{"formula": "beryllium mercury telluride BeHg₄Te₅", "case": "(010) film, thickness: approx. 9 Å, indexing: ordered cell, substitution: S for outermost Te", "xc": "GAM", "electron affinity [eV]": 4.63}
{"formula": "Zr3Ti2N5", "sg": "Immm", "case": "(010) surface, 8.9 Å film", "xc": "HSE06", "work function [eV]": 2.09}